Simulation summary

| crystal | space group | case | functional | result |
|---|---|---|---|---|
| hexagonal VNbCSn | P-6m2 | - | PET-MAD-S 1.6 (machine-learned potential) | average volume per atom 14.7 A^3/atom |
| triclinic Na2LiInBr4Cl2 | P1 | - | PBEsol | orientationally averaged effective hole mass (harmonic average) 3.327 m_0; Voigt–Reuss–Hill shear modulus 7.27 GPa; Hill-averaged Young's modulus 18.46 GPa; maximum zone-centre vibrational frequency of the computational cell 261.3 cm^-1; enthalpy of mixing ΔH_mix from the R3 end members Na2LiInBr6 and Na2LiInCl6 0.161 meV atom⁻¹; Hill-averaged Poisson ratio 0.270 |
| monoclinic Pb2ZnSe3 | Cc | - | LDA | CBM effective mass 0.50 m_0 |
| monoclinic ordered Mg0.6Zn0.4Se | C2/m | - | MS0 | average volume per atom 19.8 A^3/atom |
| orthorhombic GaAl2P3 | Imm2 | - | r2SCAN | first-shell P bond distance (max.) 2.368 Å |
| Ba8Sb3As | Amm2 | - | r2SCAN | mass density 5.022 g/cm^3; mean nearest-neighbor separation 3.489 Å; cell parameter a 7.373 Å; b-axis lattice constant 7.369 Å; c-axis lattice parameter 18.73 Å; average bond length from As to its 9 closest atoms 3.630 Å |
| monoclinic In3GaTeSeS2 | Cm | - | r²SCAN+D3(BJ) | orientationally averaged effective hole mass (harmonic average) 0.288 m_0; maximum zone-centre vibrational frequency of the computational cell 310.8 cm^-1; enthalpy of mixing ΔH_mix from the Cm end members Ga4TeSeS2 and In4TeSeS2 -0.196 meV atom⁻¹ |
| hexagonal Zr4AsN2S | P-6m2 | - | MACE-MPA-0 (machine-learned potential) | bulk elastic modulus 150 GPa |
| NbAl | C2/m | - | HSE06 | computed bandgap 0.00 eV |
| GeSi10C | P3m1 | +1.5% biaxial strain in the (11-20) plane | GFN1-xTB (tight binding) | softest optical mode frequency at q = 0 (negative if unstable) 43.34 cm^-1 |
| SnHgS2 | R3m | - | r2SCAN | softest optical mode frequency at q = 0 (negative if unstable) 18.15 cm^-1 |
| monoclinic In3AlPAs3 | Cm | - | HSE06 | computed bandgap 1.04 eV |